BEEF-vdW predicts that hexagonal InMg7 (space group P-6m2, hexagonal) has a volume per atom of 23 Å³/atom. r2SCAN meta-GGA gives Pt2Mo-type VNi2 (space group Immm) (+0.8% biaxial strain in the (010) plane) a longest Ni–X distance (X = first-shell neighbor) of 2.547 Å and a strain perpendicular to the (010) plane of -1.093 %. PET-OMat-S (machine-learned potential) predicts that Ag2InGaSe4 (space group I-42m) has a compression modulus of 48 GPa. HSE06 hybrid DFT gives tetragonal AcLi2BS4 (space group I-42m, tetragonal) a theoretical energy gap of 2.8 eV. Stillinger-Weber (force field) gives monoclinic ordered Cd0.5Hg0.25Zn0.25Se (space group Cm, monoclinic) (-1.6% equibiaxial strain in (001)) a volume per atom of 26 Å³/atom. DFT (PBEsol) gives tetragonal V3TaP2 (space group I4mm, tetragonal) a lowest optical-branch frequency at the BZ center (negative for an imaginary mode) of 127.2 cm^-1. DFT-LDA gives InGa2N3 (space group Imm2) a volume per atom of 12 Å³/atom. r²SCAN+rVV10 gives hexagonal AlNi6Nb (space group P-6m2, hexagonal) a density of states N(E) averaged over approximately E_F ± 0.2 eV of 0.410 states/eV per atom. r2SCAN meta-GGA gives tetragonal ordered In0.25Al0.75P (space group I4/mmm, tetragonal) (at the lattice parameters of InAl3As4) an average nearest-neighbor distance of 2.622 Å and an average of the 6 shortest interatomic distances from the P site of 2.696 Å. PET-OMAD-S (machine-learned potential) gives tetragonal ordered Ba0.25Sr0.75S (space group P4/mmm, tetragonal) a compression modulus of 49 GPa. PET-OMAD-S (machine-learned potential) gives triclinic HfSnSiGeO7 (space group P1, triclinic) (-2.4% [001] uniaxial strain) a volume per atom of 13 Å³/atom. PET-MAD-S 1.6 (machine-learned potential) predicts that tetragonal TiTa3Zr4Ge4 (space group I-42m, tetragonal) (remark: without LO-TO splitting) has a highest-frequency Γ mode without LO–TO splitting of 279 cm^-1.